formula; space group; case; functional; remark; work function [eV]
Li3CeSb2; P-3m1; (10-10) surface, 3.9 Å film; r²SCAN; -; 2.87
PtTa2Se6; No. 12; 2D sheet, 2-layer-thick film; rVV10; doubtful; 5.16